Ta2VN3 [R32] / LAK / computed energy band gap 0.00 eV
c-Zr3N4 [I-43d], neutral F interstitial, 28-atom cell / r²SCAN / computed largest eigenvalue gap in the neighborhood of the Fermi level 1.081 eV / computed ε(lowest unoccupied) − ε(highest occupied) 0.000 eV; vs experiment: undoped Zr3N4 (cubic Th3P4 type, I-43d): band gap = 1.6 eV (direct; spectroscopy combined with theory, soft X-ray spectroscopy)
MgZn3Se3Te [R3m], (11-20) surface, 4.1 Å film / HISS+SOC (remark: doubtful: it includes the strain energy of another functional's geometry) / surface energy γ 0.30 J m⁻²
Cs5F4Cl [C2/m], neutral F vacancy defect (Vac_F) (site 1 of 2), 30-site supercell, all Δμ = 0 relative to the elemental phases / TM (remark: doubtful: it includes the strain energy of another functional's geometry) / energy of formation 5.97 eV
TaSe2H [R3m], neutral H vacancy defect (Vac_H), 28-site supercell, all Δμ = 0 relative to the elemental phases / r2SCAN+D3(BJ) / energy of formation 0.50 eV
SrPd2Al [Pmmn], (100) slab, 8.6 Å thick / vdW-DF / density of states N(E) averaged over approximately E_F ± 0.2 eV 0.425 states/eV per atom
SrPdZnGe2 [I-4m2] / r2SCAN+SOC / formation energy -0.59 eV atom⁻¹
WCr, (001) film, about 13 Å thick ({110} on the underlying cubic axes), with Mn for the outermost Cr / PBEsol / net spin moment 0.05 Bohr magnetons per atom